Compound, Space group, System, Theory, Remark, Result
BCV, No. 187, "(112̄0) surface plane, 4.1 Å thick", DFT (LDA), doubtful, density of states within about 0.2 eV of the Fermi level 0.340 states/eV per atom
AuAg, R-3m, -, DFT-PBEsol, -, density of states within about 0.2 eV of the Fermi level 0.273 states/eV per atom; mean Fermi velocity 13.43 10⁵ m/s
Ru₂TiW, No. 123, -, DFT-PBE, -, density of states within about 0.2 eV of the Fermi level 0.741 states/eV per atom; mean Fermi velocity 4.350 10⁵ m/s
rutile MoO₂, -, "(001) surface plane, 4.0 Å thick", DFT-r2SCAN, -, density of states within about 0.2 eV of the Fermi level 0.237 states/eV per atom